{"compound": "Ta4Nb4CoRu", "space_group": "Cmmm", "method": "HSE06", "heat of formation [eV atom⁻¹]": -0.2}
{"compound": "In4GaAsSb4", "space_group": "R3m", "method": "rMS-RPBEl", "heat of formation [eV atom⁻¹]": -0.1}
{"compound": "Co2 In3 Ti3", "space_group": "P-62m", "method": "GGA-PBEsol", "heat of formation [eV atom⁻¹]": -0.3}
{"compound": "Ca2 Pd1", "space_group": "I4/mmm", "method": "TM", "heat of formation [eV atom⁻¹]": -0.4}
{"compound": "Al2 Mg1 Se4", "space_group": "I-4", "method": "HSE06", "heat of formation [eV atom⁻¹]": -1.1}
{"compound": "Al2 Ga1 Pt3 Y6", "space_group": "C2", "method": "PET-OMat-S (machine-learned potential)", "heat of formation [eV atom⁻¹]": -0.9}
{"compound": "ordered Sr2OI0.5Br1.5", "space_group": "Cm", "method": "LDA", "remark": "doubtful: it includes the strain energy of another functional's geometry", "heat of formation [eV atom⁻¹]": -2.7}
{"compound": "Mg5 Sc3", "space_group": "I4/mmm", "method": "r²SCAN", "heat of formation [eV atom⁻¹]": 0.0}
{"compound": "Re2CoGa", "space_group": "F-43m", "method": "LDA", "remark": "doubtful: it includes the strain energy of another functional's geometry", "heat of formation [eV atom⁻¹]": 0.2}
{"compound": "Ba1 Ca1 Ga1 Pt1", "space_group": "R3m", "method": "GGA-PBEsol", "heat of formation [eV atom⁻¹]": -0.6}
{"compound": "Ge2 Mo2 Si1 Ti3 W1", "space_group": "Amm2", "method": "MACE-MPA-0 (machine-learned potential)", "heat of formation [eV atom⁻¹]": -0.5}
{"compound": "K1 S8", "space_group": "I-4m2", "method": "SevenNet-0 (machine-learned potential)", "remark": "doubtful: it relaxed to a cell whose proportions differ from the given one's by over 8%", "heat of formation [eV atom⁻¹]": -0.2}
{"compound": "LaZrZn2Sb2", "space_group": "P-3m1", "method": "AM05", "remark": "doubtful: it relaxed to a cell whose proportions differ from the given one's by over 8%", "heat of formation [eV atom⁻¹]": -0.4}
{"compound": "Ca2 I1 In1 O6", "space_group": "R3", "method": "GGA-PBEsol", "heat of formation [eV atom⁻¹]": -1.6}
{"compound": "Al1 Ga1 O3", "space_group": "Cm", "method": "WC", "remark": "doubtful: it includes the strain energy of another functional's geometry", "heat of formation [eV atom⁻¹]": -2.4}
{"compound": "ordered Ag2Si0.5Ge0.5Se0.5S2.5", "space_group": "Cm", "method": "SevenNet-l3i5 (machine-learned potential)", "heat of formation [eV atom⁻¹]": -0.3}